DFT results

NH₂- and NH-covered beta-phase Si₃N₄(0001) (6.0 and 6.0 per nm², respectively), N atom (in a molecule with no bond to the surface; bonded to 2 C and Sn; accepting an H bond from N; one of 4 alike) of intact adsorbed Sn(NMe2)4, adsorption density 0.67 nm⁻² | r2SCAN ΔSCF on r2SCAN+rVV10 geometries (remark: not checked against measurements) | ΔBE(N 1s) relative to N bound to 2 C and Sn in TDMASn vapor -0.45 eV | initial-state shift ΔE_init(N 1s) relative to N bonded to 2 C and Sn in a free Sn(NMe2)4 molecule 0.29 eV | core-hole screening contribution to the nitrogen 1s shift relative to N bonded to 2 C and Sn in gaseous Sn(NMe2)4 -0.74 eV
non-passivated (11-20) surface of 4H-SiC, N atom (bonded to 2 C, and to Si of the surface) of intact adsorbed pyridine, adsorption density 0.93 nm⁻² | PBEsol ΔSCF on r2SCAN+rVV10 geometries (remark: not checked against measurements) | N 1s core-level shift vs. N bonded to 2 C in gas-phase pyridine -1.57 eV
amorphous Ta2O5 with 4.7 OH per nm², N atom (in C8H20N2OTa; bonded to 2 C and Ta) of the adsorbed product of the step O-Ta(NtBu)(NEt2)2* + H2O → O-Ta(NtBu)(NEt2)(OH)* + HNEt2 (earlier: Ta(NtBu)(NEt2)3 binds at O-H and loses NEt2 as HNEt2), coverage 0.79 per nm² | r2SCAN ΔSCF on r2SCAN+rVV10 geometries (remark: not checked against measurements; one small patch, and a learned potential made the glass; the surface is metastable, as it has a lower form; the product may have lower forms) | core-level N 1s binding-energy shift relative to N bonded to 2 C and Ta in gaseous Ta(NtBu)(NEt2)3 0.09 eV | initial-state part of the N 1s shift (relative to N bonded to 2 C and Ta in gaseous Ta(NtBu)(NEt2)3) 0.82 eV | final-state (screening) part of the N 1s shift (relative to N bonded to 2 C and Ta in gaseous Ta(NtBu)(NEt2)3) -0.73 eV
(001)-oriented monoclinic HfO₂ after surface hydroxylation (7.6 × 10¹⁴ OH/cm² in bridging sites), N atom (bonded to 2 C and Hf; one of 2 alike) of intact adsorbed HfCp(NMe2)3, adsorption density 0.95 nm⁻² | HSE06 ΔSCF on r2SCAN+rVV10 geometries (remark: not checked against measurements; partly dissociated, with a bond stretched by over 18%; at best metastable, as a reacted form is lower) | core-level shift of N 1s, referenced to N bonded to 2 C and Hf in isolated HfCp(NMe2)3, mean of 3 such atoms -0.39 eV